When CaCu6As2 (P4/mmm) (shear strain of +1.12% between the [110] and [001] directions) is calculated with DFT-r2SCAN, the nearest-neighbor distance averaged over all atoms is 2.503 angstrom. When Sc3Ga2Al2N7 (R3m) (uniaxially strained by +2.4% along [11-20], zero transverse strain) is calculated with DFT-HSE06, the nearest-neighbor distance averaged over all atoms is 2.125 angstrom, the shortest Ga–neighbor distance in the first coordination shell is 2.109 angstrom and the maximum distance from Ga to its first-shell neighbors is 2.175 angstrom. When CaGeBr6 (Fm-3m) (on the lattice of SrGeBr6) is calculated with DFT-HSE06, the nearest-neighbor distance averaged over all atoms is 2.567 angstrom and the Ca-site bond length averaged over the 6 nearest neighbours is 3.014 angstrom. When hexagonal GeO2 (uniaxially strained by -3% along [0001], zero transverse strain) is calculated with DFT-HSE06, the nearest-neighbor distance averaged over all atoms is 1.733 angstrom, the shortest O–neighbor distance in the first coordination shell is 1.733 angstrom and the maximum distance from O to its first-shell neighbors is 1.739 angstrom. We ran DFT-HSE06 on ScAgO2 (P6_3/mmc) (in the unit cell of LuAgO2) and found that its nearest-neighbor distance averaged over all atoms is 2.150 angstrom and its Sc-site bond length averaged over the 6 nearest neighbours is 2.214 angstrom. We ran DFT-HSE06 on chalcopyrite MgSiAs2 ((100) biaxial strain, ε_∥ = -4.5%, ε_⊥ = 0) and found that its nearest-neighbor distance averaged over all atoms is 2.353 angstrom, its shortest Mg–neighbor distance in the first coordination shell is 2.531 angstrom and its maximum distance from Mg to its first-shell neighbors is 2.533 angstrom. We ran r2SCAN+D3(BJ) on ordered Zr0.2Ti0.8Se2 (P-3m1) (in the unit cell of ZrTi4S10) and found that its nearest-neighbor distance averaged over all atoms is 2.533 angstrom and its Se-site bond length averaged over the 3 nearest neighbours is 2.533 angstrom. We ran DFT-HSE06 on HfSi5N8 (I-4) ((001) biaxial strain, ε_∥ = +3%, ε_⊥ = 0) and found that its nearest-neighbor distance averaged over all atoms is 1.783 angstrom, its shortest N–neighbor distance in the first coordination shell is 1.732 angstrom and its maximum distance from N to its first-shell neighbors is 1.858 angstrom. When In3Al3As5Sb (P3m1) (on the lattice of In3Al3P5Sb) is calculated with DFT-r2SCAN, the nearest-neighbor distance averaged over all atoms is 2.474 angstrom and the As-site bond length averaged over the 4 nearest neighbours is 2.490 angstrom. When Cd2Zn4S2TeSe3 (Cm) (uniaxially strained by +2% along [001], zero transverse strain) is calculated with DFT-HSE06, the nearest-neighbor distance averaged over all atoms is 2.460 angstrom, the shortest Se–neighbor distance in the first coordination shell is 2.469 angstrom and the maximum distance from Se to its first-shell neighbors is 2.702 angstrom. We ran DFT-PBEsol on EuAgTeF (P4/nmm) (uniaxially strained by +3% along [110], zero transverse strain) and found that its nearest-neighbor distance averaged over all atoms is 2.698 angstrom, its shortest Te–neighbor distance in the first coordination shell is 2.872 angstrom and its maximum distance from Te to its first-shell neighbors is 2.872 angstrom. When CsAs4N3O6 (P6/mmm) (shear strain of +1.8% between the [1-100] and [11-20] directions) is calculated with DFT-HSE06, the nearest-neighbor distance averaged over all atoms is 1.773 angstrom, the shortest Cs–neighbor distance in the first coordination shell is 3.325 angstrom and the maximum distance from Cs to its first-shell neighbors is 3.359 angstrom.